Calculations on TiWO$_5$ in C2, #5 with a learned potential, harmonic, on a structure that the potential relaxed and DFT didn't yield a lowest optical phonon at Γ (negative if imaginary) by a learned potential of 46 cm⁻¹, a highest phonon at Γ without the LO shift by a learned potential of 1040 cm⁻¹, a lowest phonon among the waves that double the cell (negative if imaginary) by a learned potential of -41 cm⁻¹, a most imaginary phonon (negative, or 0 if there is none) by a learned potential of -41 cm⁻¹ and a top of the phonon spectrum by a learned potential of 1115 cm⁻¹.

Calculations on W$_3$Si$_4$O$_8$S$_6$ in P$\bar{6}$2m, #189 with r²SCAN+rVV10 yield a volume of 16 Å³/atom.

With r²SCAN+U, we obtain for MgMnB2O5 in P-1 a bulk modulus of 124 GPa.

Calculations on Zr3O2 in R-3c with r²SCAN, from the Fermi surface yield a mean plasma frequency of 1.63 eV.

Calculations on a (10$\bar{1}$3)-oriented surface of GeMoN$_2$S in P3m1, #156 with r2SCAN (remark: may be polar) yield a surface energy of 1.4 J/m2.

Calculations on GaAl$_2$As$_3$ in P6$_3$mc, #186 with r²SCAN+rVV10 yield a bulk modulus of 77 GPa.

With r²SCAN+rVV10, we obtain for Cs2H in Pbcn a formation energy of -0.1 eV/atom.

With PBEsol, with the gap widened to HSE06's, we obtain for BeAlPTe in R3m, #160 (carriers: electrons) an electronic permittivity with the gap widened to HSE06's of 7.2 and a static permittivity with the gap widened to HSE06's of 8.9.

Calculations on Tl$_2$Ni$_2$O$_7$ in Fd$\bar{3}$m, #227 with r²SCAN+U yield a formation energy of -0.8 eV/atom.

Calculations on Ti$_3$Ir$_2$ZnC in Fd$\bar{3}$m, #227 with PBEsol yield a bulk modulus of 229 GPa.

Calculations on In2TeS4 in I4/m with r²SCAN+rVV10 yield a calculated band gap of 1.9 eV.

With strained cells' stresses (r²SCAN+rVV10), we obtain for RaTe$_3$ in P$\bar{4}$2$_1$m, #113 (temperature: 600, bands: hse06, carriers: holes, doping: 19) a longitudinal modulus, as AMSET was given it of 52 GPa.

With r2SCAN, we obtain for AuO in Pbcn, #60 a volume of 15 Å³/atom.

Calculations on GaAl$_4$As$_5$ in P3m1, #156 (temperature: 300) with r2SCAN yield a lattice thermal conductivity in its best direction at 300 K by the Boltzmann equation in r2SCAN of 54.54 W/(m K), a mean lattice thermal conductivity with one isotope of each element at 300 K by the Boltzmann equation in r2SCAN of 46.47 W/(m K), a share of the heat-carrying phonons' scattering that is by four-phonon collisions at 300 K by the Boltzmann equation in r2SCAN of 12.0 %, a free path beyond which half of the heat is carried at 300 K by the Boltzmann equation in r2SCAN of 200.2 nm, a lattice thermal conductivity along a at 300 K by the Boltzmann equation in r2SCAN of 54.54 W/(m K) and a lattice thermal conductivity along b at 300 K by the Boltzmann equation in r2SCAN of 54.54 W/(m K).

Calculations on Hf3ZrO8 in I-42m with r2SCAN yield a lattice thermal conductivity in its best direction at 300 K by the Boltzmann equation in r2SCAN of 3.27 W/(m K).

With r2SCAN, we obtain for RbPtIr2O6 in Cmmm a density of 10.25 g/cm³, an energy above competing phases of 57 meV/atom, a cohesive energy of 4.71 eV/atom and a states at Fermi level of 0.27 per eV per atom.